Simulation summary

Within ωB97M-V//r2SCAN+rVV10, hexafluoroacetylacetone (enol) adsorbed on bare monoclinic HfO2(001) (coverage 0.95 per nm², reacted: split into C5HO2F6 (on Hf and O) and H (on O), 1 O-H bond opened) (remark: not checked against measurements; the surface is metastable, as it has a lower form; other products may be lower) is found to have an energy change on reactive adsorption of the gas-phase molecule (negative if exothermic) of -4.59 eV.

Within ωB97M-V//r2SCAN+rVV10, AlEt3 adsorbed on Si(100)-(2×1), with one F on each dimer atom (coverage 0.85 per nm², reacted: split into AlC4H10F (with F from the surface, on F) and C2H5 (on Si), 1 Al-C bond opened) (remark: not checked against measurements; counts from the monomer, though the vapour can be largely dimers; other products may be lower) is found to have an energy change on reactive adsorption of the gas-phase molecule (negative if exothermic) of -2.61 eV.

trifluoroacetylacetone (enol) adsorbed on bare monoclinic ZrO2(-111) (coverage 0.75 per nm², reacted: split into C5H4O2F3 (on Zr) and H (on O), 1 O-H bond opened) was studied in ωB97M-V//r2SCAN+rVV10 (remark: not checked against measurements; other products may be lower), where its energy change on reactive adsorption of the gas-phase molecule (negative if exothermic) equals -3.08 eV.

Within rev-vdW-DF2//r2SCAN+rVV10, MeOH adsorbed on bare 4H-SiC(11-20) (coverage 0.93 per nm², reacted: split into CH3O (on Si) and H (on C), 1 O-H bond opened) (remark: the same calculation in r2SCAN+rVV10 missed its lab check; other products may be lower) is found to have an energy change on reactive adsorption of the gas-phase molecule (negative if exothermic) of -3.29 eV.

HBr adsorbed on fluorinated bixbyite In2O3(111), with 10.1 F per nm² (coverage 0.56 per nm², reacted: split into Br (on In) and H (on F), 1 Br-H bond opened) was studied in ωB97M-V//r2SCAN+rVV10 (remark: not checked against measurements; one of several forms of this termination; other products may be lower), where its energy change on reactive adsorption of the gas-phase molecule (negative if exothermic) equals -1.64 eV.

iPrOH adsorbed on bare GaN(10-10) (coverage 1.01 per nm², reacted: split into C3H7O (on Ga) and H (on N), 1 O-H bond opened) was studied in rev-vdW-DF2//r2SCAN+rVV10 (remark: not checked against measurements; other products may be lower), where its energy change on reactive adsorption of the gas-phase molecule (negative if exothermic) equals -2.30 eV.

SiHMe3 adsorbed on fluorinated rutile TiO2(110), with 5.2 terminal F and 5.2 bridging F per nm² (coverage 0.87 per nm², reacted: split into SiC2H6F2 (with F2 from the surface, unbound) and CH4 (unbound), 1 Si-H and 1 Si-C bonds opened and 1 C-H bond formed) was studied in RPBE-D3//r2SCAN+rVV10 (remark: not checked against measurements; electrons probably enter the slab's conduction band, so it's sensitive to the cell and method; depends on the slab's thickness; the surface is metastable, as it has a lower form; other products may be lower), where its energy change on reactive adsorption of the gas-phase molecule (negative if exothermic) equals -3.31 eV.

CO on unterminated Ge(111)-(2×2) adatom/rest-atom surface (coverage 0.60 per nm², reacted: its C on 2 Ge, inserted into a surface bond, and in the surface 1 Ge-Ge bond opened) was studied in r2SCAN+rVV10 (remark: this method missed its lab check; other products may be lower), where its energy change on reactive adsorption of the gas-phase molecule (negative if exothermic) equals -0.41 eV.